Simulation summary

Task: estimate the DFT (PBEsol) result for zinc-blende BeO (temperature: 300).
Answer: κL along the c axis at 300 K from the phonon BTE with PBEsol 426.17 W/(m·K)
When BeO (wurtzite, P63mc) is measured, the thermal conductivity is 250 W/(m K) (ceramic).